Computed values

r²SCAN predicts that RbBO$_2$ in No. 167 has a rubidium 4p occupation number per atom of 6.0, a DOS-weighted average of E − E$_{VBM}$ over occupied Rb 4p states of -9.03 eV, a boron 2p occupation number per atom of 1.1, a DOS-weighted average of E − E$_{VBM}$ over occupied B 2p states of -4.69 eV, an oxygen 2p occupation number per atom of 5.0 and a DOS-weighted average of E − E$_{VBM}$ over occupied O 2p states of -2.68 eV.
r²SCAN gives FeCoP$_2$ in No. 26 an iron 3d occupation number per atom of 7.1, an occupied Fe 3d band center relative to the Fermi level of -2.47 eV, a cobalt 3d occupation number per atom of 8.0, an occupied Co 3d band center relative to the Fermi level of -2.69 eV, a phosphorus 3p occupation number per atom of 3.5 and an occupied P 3p band center relative to the Fermi level of -5.44 eV.
r²SCAN+rVV10 gives TlInSnBr6 in P312 a tin 5s occupation number per atom of 2.0, a DOS-weighted average of E − E$_{VBM}$ over occupied Sn 5s states of -4.78 eV, a tin 5p occupation number per atom of 1.4, a bromine 4p occupation number per atom of 5.3 and a DOS-weighted average of E − E$_{VBM}$ over occupied Br 4p states of -2.24 eV.
r²SCAN predicts that Pd$_3$AuP$_8$ in No. 148 has a palladium 4d occupation number per atom of 8.9, an occupied Pd 4d band center relative to the Fermi level of -4.98 eV, a gold 5d occupation number per atom of 9.2, an occupied Au 5d band center relative to the Fermi level of -6.53 eV, a phosphorus 3p occupation number per atom of 3.5 and an occupied P 3p band center relative to the Fermi level of -4.49 eV.
r²SCAN gives Sc3IrIn2 in Cmmm a scandium 3d occupation number per atom of 1.9, an occupied Sc 3d band center relative to the Fermi level of -2.23 eV, an iridium 5d occupation number per atom of 8.1, an occupied Ir 5d band center relative to the Fermi level of -2.90 eV, an indium 5s occupation number per atom of 1.2 and an occupied In 5s band center relative to the Fermi level of -6.24 eV.
r²SCAN predicts that LaNi$_2$GaSi in No. 129 has a gallium 4s occupation number per atom of 1.2, an occupied Ga 4s band center relative to the Fermi level of -6.38 eV, a gallium 4p occupation number per atom of 2.2, an occupied Ga 4p band center relative to the Fermi level of -2.98 eV, a silicon 3p occupation number per atom of 3.0 and an occupied Si 3p band center relative to the Fermi level of -3.18 eV.
r²SCAN gives CrPt$_2$Sn$_4$ in No. 166 a chromium 3d occupation number per atom of 5.0, an occupied Cr 3d band center relative to the Fermi level of -1.75 eV, a platinum 5d occupation number per atom of 9.0, an occupied Pt 5d band center relative to the Fermi level of -3.96 eV, a tin 5s occupation number per atom of 1.5 and an occupied Sn 5s band center relative to the Fermi level of -7.51 eV.
r²SCAN predicts that Sc$_3$Ir$_7$P$_4$ in No. 12 has a scandium 3d occupation number per atom of 1.9, an occupied Sc 3d band center relative to the Fermi level of -3.02 eV, an iridium 5d occupation number per atom of 7.9, an occupied Ir 5d band center relative to the Fermi level of -3.76 eV, a phosphorus 3p occupation number per atom of 3.5 and an occupied P 3p band center relative to the Fermi level of -6.09 eV.
r²SCAN gives TlIr2F11 in Ibam a fluorine 2p occupation number per atom of 5.5 and a DOS-weighted average of E − E$_{VBM}$ over occupied F 2p states of -4.45 eV.
r²SCAN gives LiOsWO$_6$ in No. 102 an osmium 5d occupation number per atom of 5.2, a DOS-weighted average of E − E$_{VBM}$ over occupied Os 5d states of -4.56 eV, a tungsten 5d occupation number per atom of 3.1, a DOS-weighted average of E − E$_{VBM}$ over occupied W 5d states of -5.52 eV, an oxygen 2p occupation number per atom of 4.9 and a DOS-weighted average of E − E$_{VBM}$ over occupied O 2p states of -4.10 eV.
r²SCAN predicts that Ag$_6$TaF$_{12}$ in No. 148 has a silver 4d occupation number per atom of 9.8, an occupied Ag 4d band center relative to the Fermi level of -1.43 eV, a tantalum 5d occupation number per atom of 2.0, an occupied Ta 5d band center relative to the Fermi level of -7.01 eV, a fluorine 2p occupation number per atom of 5.6 and an occupied F 2p band center relative to the Fermi level of -4.80 eV.
r²SCAN predicts that TaVWMo$_3$ in No. 11 has a tantalum 5d occupation number per atom of 4.0, an occupied Ta 5d band center relative to the Fermi level of -2.18 eV, a vanadium 3d occupation number per atom of 3.8, an occupied V 3d band center relative to the Fermi level of -1.59 eV, a tungsten 5d occupation number per atom of 4.9 and an occupied W 5d band center relative to the Fermi level of -2.73 eV.
r²SCAN predicts that CoSn$_6$Sb in No. 12 has a cobalt 3d occupation number per atom of 8.1, an occupied Co 3d band center relative to the Fermi level of -1.55 eV, a tin 5s occupation number per atom of 1.6, an occupied Sn 5s band center relative to the Fermi level of -6.95 eV, a tin 5p occupation number per atom of 2.4 and an occupied Sn 5p band center relative to the Fermi level of -2.92 eV.
r²SCAN predicts that Hf$_4$AlSnC$_2$ in No. 187 has a tin 5p occupation number per atom of 2.8, an occupied Sn 5p band center relative to the Fermi level of -3.44 eV, a carbon 2p occupation number per atom of 3.3 and an occupied C 2p band center relative to the Fermi level of -3.74 eV.
r²SCAN+rVV10 predicts that NbPCl10 in P-1 has a niobium 4d occupation number per atom of 3.4, a phosphorus 3p occupation number per atom of 2.5, a chlorine 3p occupation number per atom of 5.2 and a DOS-weighted average of E − E$_{VBM}$ over occupied Cl 3p states of -2.19 eV.
r²SCAN gives Pb$_2$OSe in No. 62 a selenium 4p occupation number per atom of 4.5 and a DOS-weighted average of E − E$_{VBM}$ over occupied Se 4p states of -1.84 eV.
r²SCAN gives LaRuRh$_2$B in No. 123 a lanthanum 5d occupation number per atom of 2.2, an occupied La 5d band center relative to the Fermi level of -2.51 eV, a lanthanum 4f occupation number per atom of 0.3, an occupied La 4f band center relative to the Fermi level of -1.71 eV, a ruthenium 4d occupation number per atom of 7.3 and an occupied Ru 4d band center relative to the Fermi level of -1.82 eV.
r²SCAN gives Hf$_6$CuSb$_2$ in No. 189 a hafnium 5d occupation number per atom of 3.2, an occupied Hf 5d band center relative to the Fermi level of -1.88 eV, a copper 3d occupation number per atom of 9.5, an occupied Cu 3d band center relative to the Fermi level of -3.95 eV, an antimony 5s occupation number per atom of 1.4 and an occupied Sb 5s band center relative to the Fermi level of -10.59 eV.
r²SCAN+rVV10 predicts that BaPtAs in No. 109 has a barium 5p occupation number per atom of 6.0, an occupied Ba 5p band center relative to the Fermi level of -13.04 eV, a platinum 5d occupation number per atom of 9.2, an occupied Pt 5d band center relative to the Fermi level of -2.96 eV, an arsenic 4s occupation number per atom of 1.7 and an occupied As 4s band center relative to the Fermi level of -10.92 eV.
r²SCAN+rVV10 predicts that C$_{22}$H$_{10}$Cl$_2$F$_2$O$_4$ in No. 14 has a chlorine 3p occupation number per atom of 5.1, a DOS-weighted average of E − E$_{VBM}$ over occupied Cl 3p states of -2.16 eV, a fluorine 2p occupation number per atom of 5.3 and a DOS-weighted average of E − E$_{VBM}$ over occupied F 2p states of -5.18 eV.
r²SCAN gives Sr$_2$ZnReO$_6$ in No. 87 a zinc 3d occupation number per atom of 9.9, an occupied Zn 3d band center relative to the Fermi level of -6.48 eV, a rhenium 5d occupation number per atom of 4.1, an occupied Re 5d band center relative to the Fermi level of -6.47 eV, an oxygen 2p occupation number per atom of 5.1 and an occupied O 2p band center relative to the Fermi level of -4.71 eV.
r²SCAN gives BaPt$_2$Ga$_3$ in No. 63 a barium 5p occupation number per atom of 5.9, an occupied Ba 5p band center relative to the Fermi level of -13.80 eV, a platinum 5d occupation number per atom of 9.0, an occupied Pt 5d band center relative to the Fermi level of -3.87 eV, a gallium 4s occupation number per atom of 1.2 and an occupied Ga 4s band center relative to the Fermi level of -7.01 eV.
r²SCAN gives SrRh$_2$SnAs in No. 129 a rhodium 4d occupation number per atom of 8.5, an occupied Rh 4d band center relative to the Fermi level of -2.59 eV, a tin 5s occupation number per atom of 1.4, an occupied Sn 5s band center relative to the Fermi level of -7.92 eV, a tin 5p occupation number per atom of 2.8 and an occupied Sn 5p band center relative to the Fermi level of -3.38 eV.
r²SCAN+rVV10 gives Y4AsTe2S in P2/m an yttrium 4d occupation number per atom of 2.2, an arsenic 4s occupation number per atom of 1.5, an occupied As 4s band center relative to the Fermi level of -11.57 eV, an arsenic 4p occupation number per atom of 3.9, an occupied As 4p band center relative to the Fermi level of -3.49 eV and a tellurium 5s occupation number per atom of 1.6.